First-principles data

| formula | space group | case | functional | result |
|---|---|---|---|---|
| AlCaGaIr | R3m | V_Al⁰ center, supercell size: 52 atoms | DFT-HSE06 | mean density of states in a window of roughly ±0.4 eV centred on EF 0.332 states/eV per atom |
| CuPd2Sn | P4/mmm | - | DFT-HSE06 | mean density of states in a window of roughly ±0.4 eV centred on EF 0.308 states/eV per atom |
| Fe4Ni3Pt | I4/mmm | - | DFT-PBEsol | mean density of states in a window of roughly ±0.4 eV centred on EF 0.822 states/eV per atom; spin polarization near the Fermi level -29.15 %; largest on-site spin moment 2.634 μ_B; E_MAE (easy axis > 0) 0.152 meV/atom; uniaxial magnetocrystalline anisotropy constant Ku (positive for easy axis) 2.120 MJ/m³; atomic orbital magnetic moment (most magnetic element) 0.059 μ_B |
| Al4Au2SiY | P4/nmm | Al_Au⁰ center (8-fold site), supercell size: 32 atoms | HSE03 | mean density of states in a window of roughly ±0.4 eV centred on EF 0.215 states/eV per atom |
| Ti3WAl2 | P4/mmm | Mo substituting for W, 1 in 4 | DFT-HSE06 | mean density of states in a window of roughly ±0.4 eV centred on EF 0.435 states/eV per atom |
| ZrTi3CrC5 | R3m | - | SOGGA | mean density of states in a window of roughly ±0.4 eV centred on EF 0.379 states/eV per atom |
| BaCaGe2Rh2 | P4mm | Rh_Ge⁰ center (site 1 of 2), supercell size: 24 atoms | r²SCAN+SOC | mean density of states in a window of roughly ±0.4 eV centred on EF 0.493 states/eV per atom |
| Hf4CN | Cmmm | - | mBEEF | mean density of states in a window of roughly ±0.4 eV centred on EF 0.472 states/eV per atom |
| C2Hf2NTa | P3m1 | N_C⁰ center (next to 3 Hf and 3 Ta), supercell size: 54 atoms | HSE12s | mean density of states in a window of roughly ±0.4 eV centred on EF 0.216 states/eV per atom |
| C54 TiSi2 | Fddd | Ir substituting for Si, 1 in 24 | TM | mean density of states in a window of roughly ±0.4 eV centred on EF 0.430 states/eV per atom |
| Pd2Sc3 | R-3 | - | DFT-HSE06 | mean density of states in a window of roughly ±0.4 eV centred on EF 0.795 states/eV per atom |
| ordered W0.75Mo0.25Ru3 | Pmm2 | V_W⁰ center (site 3 of 3), supercell size: 32 atoms | DFT-HSE06 | mean density of states in a window of roughly ±0.4 eV centred on EF 0.758 states/eV per atom |
| Al7Ni | Fm-3m | - | DFT-PBEsol | mean density of states in a window of roughly ±0.4 eV centred on EF 0.433 states/eV per atom |
| La2ScTe6Y3 | C2/m | Bi_Y center (site 2 of 2), 11.1% Bi substitution | DFT-HSE06 | mean density of states in a window of roughly ±0.4 eV centred on EF 0.451 states/eV per atom |
| B2 RuAl | Pm-3m | As substituting for Ru, 3.7% As | BEEF-vdW | mean density of states in a window of roughly ±0.4 eV centred on EF 0.762 states/eV per atom |
| AgAuSn4 | C2/m | Ga_Sn center, substitution level 1/16 | DFT-PBEsol | mean density of states in a window of roughly ±0.4 eV centred on EF 0.441 states/eV per atom |
| Al6CuTi7 | P2/m | Mg_Ti center (site 2 of 4), substitution level 1/14 | DFT-r2SCAN | mean density of states in a window of roughly ±0.4 eV centred on EF 0.811 states/eV per atom |
| LaYIn6 | P4/mmm | Zn substituting for In (next to 8 In, 2 La and 2 Y), 1 in 24 | DFT-HSE06 | mean density of states in a window of roughly ±0.4 eV centred on EF 0.391 states/eV per atom |
| MgY2N | P63/mmc | neutral Mg vacancy, 32-atom cell | DFT-PBEsol | mean density of states in a window of roughly ±0.4 eV centred on EF 0.847 states/eV per atom |
| Ru2SnU2 | P4/mbm | Bi_Sn center, substitution level 1/6 | DFT-HSE06 | mean density of states in a window of roughly ±0.4 eV centred on EF 0.967 states/eV per atom |
| C2Ga2Mo3Ti | P3m1 | - | DFT-PBEsol | mean density of states in a window of roughly ±0.4 eV centred on EF 0.491 states/eV per atom |
| Al3Fe2 | I4/mmm | V_Fe⁰ center, supercell size: 25 atoms | TPSS | mean density of states in a window of roughly ±0.4 eV centred on EF 0.687 states/eV per atom; spin polarization near the Fermi level -34.51 %; net magnetic moment of the simulation cell (spin only) 4.086 μ_B; largest on-site spin moment 0.991 μ_B |
| MgMnRh2 | P4/mmm | V_Mn⁰ center, supercell size: 32 atoms | DFT-r2SCAN | mean density of states in a window of roughly ±0.4 eV centred on EF 0.685 states/eV per atom; spin polarization near the Fermi level 2.71 %; net magnetic moment of the simulation cell (spin only) 4.132 μ_B; largest on-site spin moment 3.960 μ_B |
| AuNb3 | Pm-3n | - | optB88-vdW | mean density of states in a window of roughly ±0.4 eV centred on EF 1.192 states/eV per atom |
| La2MnIr3 | R-3m | Ru substituting for Ir, 1 in 12 | DFT-HSE06 | mean density of states in a window of roughly ±0.4 eV centred on EF 0.490 states/eV per atom; spin polarization near the Fermi level 3.82 %; net magnetic moment of the simulation cell (spin only) 15.45 μ_B; largest on-site spin moment 4.144 μ_B |
| AgHfPd6 | P4/mmm | Au_Pd center (next to 4 Ag and 8 Pd), substitution level 1/24 | DFT-HSE06 | mean density of states in a window of roughly ±0.4 eV centred on EF 0.454 states/eV per atom |
| V6RhPt | Pm-3 | Ir substituting for Rh, 1 in 4 | MS1 | mean density of states in a window of roughly ±0.4 eV centred on EF 0.977 states/eV per atom |
| Cu2Hf3Zn3 | P-62m | V_Cu⁰ center, supercell size: 24 atoms | DFT-r2SCAN | mean density of states in a window of roughly ±0.4 eV centred on EF 0.760 states/eV per atom |
| BaGe2PtSn | I4mm | - | DFT-r2SCAN | mean density of states in a window of roughly ±0.4 eV centred on EF 0.348 states/eV per atom |
| AgCu4In | F-43m | In_Cu⁰ center, supercell size: 24 atoms | HSEsol | mean density of states in a window of roughly ±0.4 eV centred on EF 0.282 states/eV per atom |
| La2Ag3InAl4 | P-4m2 | Au substituting for Ag (5-fold site), 1 in 12 | DFT-r2SCAN | mean density of states in a window of roughly ±0.4 eV centred on EF 0.424 states/eV per atom |
| 4H-niobium diselenide | - | Te_Se center (site 1 of 4), 4.17% Te substitution | MN15-L | mean density of states in a window of roughly ±0.4 eV centred on EF 0.731 states/eV per atom |